rhombohedral moly disulfide, Ba substituting for Mo / HSE06 (remark: this charge state isn't settled) / nearest-neighbor Ba-S distance (charge state -3): 2.73 angstrom / distance of the Ba atom from the lattice site, charge -3: 0.47 angstrom